[sX-LDA] CdK2SiTe4 (Fmm2) (remark: doubtful: it includes the strain energy of another functional's geometry): configurational energy relative to the ordered I-42m structure containing 100% unlike pairs = 30.76 meV/atom